Compound; Symmetry; Case; Theory; Work function [eV]
SrPt2As2; P21/c; (010) surface, 8.9 Å film; DFT-LDA; 4.2